Computed values

crystal  symmetry  system  functional  result
C6H4ClNO2  P1  at 6 GPa  r2SCAN+D3(BJ)  maximum first-shell H–neighbour separation r_max 1.102 Å; volume change -19.94 %
C18H4F4N4S4  P-1  at 2 GPa  HSE06+D3  maximum first-shell H–neighbour separation r_max 1.081 Å; volume change -11.32 %
C11H17NO3  P1  -  rVV10  maximum first-shell H–neighbour separation r_max 1.105 Å
C₁₄H₁₀N₄S₄  #12  [001] axis strained uniaxially by -2.4%  r2SCAN+D3(BJ)  maximum first-shell H–neighbour separation r_max 1.082 Å; ⟨ε_⊥⟩ 0.544 %
C₁₀H₆S₂  #2  -  r2SCAN+D3(BJ)  maximum first-shell H–neighbour separation r_max 1.083 Å
Na₂H₁₁PO₈  #31  -  r2SCAN+D3(BJ)  maximum first-shell H–neighbour separation r_max 1.410 Å
C₁₄H₁₂N₂O₄  #2  at a pressure of 6 GPa  r2SCAN+D3(BJ)  maximum first-shell H–neighbour separation r_max 1.086 Å; volume change -20.25 %
C14H4Te12  P-1  at 4.5 GPa  r2SCAN+D3(BJ)  maximum first-shell H–neighbour separation r_max 1.085 Å; volume change -16.64 %
C10H14MgN4O8  P-1  -  HSE06+D3  maximum first-shell H–neighbour separation r_max 1.084 Å
C₁₀H₈  #14  at a pressure of 0.5 GPa  r2SCAN+D3(BJ)  maximum first-shell H–neighbour separation r_max 1.084 Å; volume change -3.836 %
C₇H₃ClN₂O₂  #2  at a pressure of 1.5 GPa  r2SCAN+D3(BJ)  maximum first-shell H–neighbour separation r_max 1.082 Å; volume change -8.994 %
C4H10  P21/c  at 2 GPa  HSE06+D3  maximum first-shell H–neighbour separation r_max 1.095 Å; volume change -14.28 %
GeH₃Cl  #36  -2% biaxial strain parallel to (001)  HSE06+D3  maximum first-shell H–neighbour separation r_max 1.515 Å; perpendicular strain ε_⊥ along the (001) normal 1.400 %
C14H4S12  P-1  -3% biaxial strain in the (001) plane  r2SCAN+D3(BJ)  maximum first-shell H–neighbour separation r_max 1.084 Å; perpendicular strain ε_⊥ along the (001) normal 2.684 %
C₆H₅I₂N  #19  -1% biaxial strain parallel to (010)  r2SCAN+D3(BJ)  maximum first-shell H–neighbour separation r_max 1.084 Å
C₈H₁₆N₂O₈S₂  #2  at a pressure of 6 GPa  HSE06+D3  maximum first-shell H–neighbour separation r_max 1.332 Å; volume change -15.88 %
C₈H₆I₄  #2  -  r2SCAN+D3(BJ)  maximum first-shell H–neighbour separation r_max 1.085 Å
C4H4As8  P21/c  at 4 GPa  r²SCAN  maximum first-shell H–neighbour separation r_max 1.088 Å; volume change -19.27 %
C₈H₁₈N₂O₄  #12  at a pressure of 3 GPa  r2SCAN+D3(BJ)  maximum first-shell H–neighbour separation r_max 1.090 Å; volume change -12.33 %
C₈H₇BrO₂Ru  #2  at a pressure of 4 GPa  r2SCAN+D3(BJ)  maximum first-shell H–neighbour separation r_max 1.089 Å; volume change -18.00 %
C₈H₄N₂  #14  at a pressure of 0.5 GPa  HSE06+D3  maximum first-shell H–neighbour separation r_max 1.081 Å; volume change -4.041 %
C₂H₆N₁₀O₂  #2  at a pressure of 2 GPa  r2SCAN+D3(BJ)  maximum first-shell H–neighbour separation r_max 1.060 Å; volume change -7.528 %
LiH₄PCO₃  #14  [010] axis strained uniaxially by +1.2%  r2SCAN+D3(BJ)  maximum first-shell H–neighbour separation r_max 1.090 Å
C6H8N10O10  P-1  -0.5% biaxial strain in the (001) plane  HSE06+D3  maximum first-shell H–neighbour separation r_max 1.028 Å; perpendicular strain ε_⊥ along the (001) normal 0.334 %
C26H12Br4FeO2S12  C2/c  -2% biaxial strain in the (001) plane  r2SCAN+D3(BJ)  maximum first-shell H–neighbour separation r_max 1.083 Å
C₁₈H₈N₄O₂  #12  at a pressure of 1 GPa  r2SCAN+D3(BJ)  maximum first-shell H–neighbour separation r_max 1.084 Å; volume change -5.097 %
C₆NH₆Br₃  #11  -1% biaxial strain parallel to (001)  r2SCAN+D3(BJ)  maximum first-shell H–neighbour separation r_max 1.084 Å
C₂₂H₁₇N  #5  at a pressure of 1 GPa  HSE06+D3  maximum first-shell H–neighbour separation r_max 1.082 Å; volume change -6.585 %
C₃₆H₃₂O₄  #2  at a pressure of 3 GPa  rVV10  maximum first-shell H–neighbour separation r_max 1.098 Å; volume change -12.73 %
C₁₀H₁₀Cl₄N₂Pt  #12  at a pressure of 6 GPa  r2SCAN+D3(BJ)  maximum first-shell H–neighbour separation r_max 1.079 Å; volume change -16.07 %
C₄H₅BrN₂O  #2  at a pressure of 3 GPa  r2SCAN+D3(BJ)  maximum first-shell H–neighbour separation r_max 1.091 Å; volume change -14.55 %
C₄H₆Cl₁₀Si₄  #2  at a pressure of 2 GPa  r2SCAN+D3(BJ)  maximum first-shell H–neighbour separation r_max 1.098 Å; volume change -11.98 %